Computed values

With r2SCAN, we obtain for a (011) slab of V5Ga2S8 (P1) an E_surf of 0.6 J/m2.